Calculated properties

| Crystal | Symmetry | Method | Result |
|---|---|---|---|
| FeRhCu2 | I-4m2 | r²SCAN | density of states at the Fermi energy 0.49 per eV per atom |
| La2Mn2Si2N | C2/m | r²SCAN | magnetization M 0.00 μB per atom |